DFT results

With HSE06, we obtain for N_O with added F near the a-SiO2/a-InGaZnO4 interface (6.5 Å into the amorphous InGaZnO4 from interface 1) (remark: one site in one model; its depth differs with its charge; this method missed its lab check) an isotropic hyperfine coupling constant A_iso of the 14N nucleus with the most spin density, charge state -1 of 28.8 MHz.
Calculations on an O interstitial near the Al2SiO5/GaN(0001) interface (5.4 Å into the GaN from interface 2, the N face, (000-1), of GaN against Al2SiO5, bonded to 4 Ga at charge +2, bonded to 3 Ga at charge -2) with HSE06 (remark: one site in one model; this method missed its lab check) yield an isotropic hyperfine coupling constant A_iso of the 14N nucleus with the most spin density, charge state -1 of 27.2 MHz.